Calculated properties

| compound | symmetry | system | measured | method | result |
|---|---|---|---|---|---|
| Hg5Al2Cl8 | P-1 | - | - | r2SCAN+D4 | net magnetization 0.00 Bohr magnetons per atom |
| AgOsO3 | C2/m | - | - | r2SCAN meta-GGA | formation energy -0.79 eV atom⁻¹ |
| DyI3 | C2/m | - | - | rev-vdW-DF2 | atomic volume 42.1 Å^3/atom |
| scandium(III) selenide (Sc2Se3) | C2/m | - | Sc2Se3 (Fddd): cohesive energy 4.91 eV per atom (heats of formation) | diffusion Monte Carlo on cohesion (with LDA's fixed nodes) | DMC cohesive energy 5.08 eV atom⁻¹ |
| ordered Rb0.5K0.5O | Imm2 | - | - | QSGW | smallest direct gap from quasiparticle self-consistent GW 6.81 eV |
| LiCa2Ga | Fm-3m | element: Li | - | r2SCAN meta-GGA | average binding energy of the Li atoms 0.39 eV atom⁻¹; average voltage for full Li extraction 0.39 V; volume change upon lithium uptake relative to the lithium-free structure 5.9 %; decomposition energy after full lithium extraction (negative if stable) 122 meV atom⁻¹; magnitude of the volume change on inserting all its Li 5.9 % |
| lanthanum hydroxide (La(OH)3) | Imm2 | - | La(OH)3 (hexagonal, P63/m): density 4453 kg/m³ | r2SCAN+D4 | density 4.41 g/cm^3; E_hull (compound itself excluded from the hull) 132 meV atom⁻¹ |
| CaAl2ThO6 | Imm2 | - | - | HSE06 hybrid DFT | theoretical band-gap energy 6.25 eV |